Calculated properties

| Compound | Space group | System | Theory | Remark | Result |
|---|---|---|---|---|---|
| CuZn2GaTe4 | I-42m | -0.8% biaxial strain in the (100) plane | r²SCAN | - | volume per atom 27.7 A^3/atom |
| monoclinic Sr₂LaTaO₆ | C2/m | cell parameters taken from Ba₂LaTaO₆ | HSE06 | - | theoretical direct gap Eg,dir 5.254 eV |
| rhombohedral CuSc₂O | R3m | (0001)-plane biaxial strain: -1.5% | HSE06 | - | lowest zone-center optical phonon frequency (negative if imaginary) 143.5 1/cm |
| Cu2SnSTeSe | P21 | - | r²SCAN | - | volume per atom 23.8 A^3/atom |
| tetragonal RuPdNi₂Si₂ | P4mm | - | MACE-MPA-0 (machine-learned potential) | without LO-TO splitting | highest-frequency Γ mode without LO–TO splitting 354 1/cm |
| trigonal CsInW₂O₈ | P3̄m1 | (101̄0)-plane biaxial strain: -3% | optB88-vdW | - | theoretical band gap 4.61 eV |
| tetragonal Na₂CuPS₄ | I4̄ | - | r²SCAN | - | electron effective mass 1.72 m₀ |
| Be2Ti | P6/mmm | - | MS-B86bl | - | formation energy per atom -0.17 eV atom⁻¹ |
| cubic Zn₄OTe₃ | P4̄3m | - | PET-OMAD-S (machine-learned potential) | without LO-TO splitting | highest-frequency Γ mode without LO–TO splitting 342 1/cm |
| ScAu2Zn | Fm-3m | - | PET-OMAD-S (machine-learned potential) | - | formation energy per atom -0.63 eV atom⁻¹ |
| monoclinic ordered Ba₀.₅Ca₀.₅InAs₀.₅P₀.₅ | C2/m | - | r²SCAN | - | direction-averaged hole mass mh (harmonic mean) 0.353 m₀ |
| In5Br3I2 | C2/m | - | PET-OMAD-S (machine-learned potential) | - | formation energy per atom -0.60 eV atom⁻¹ |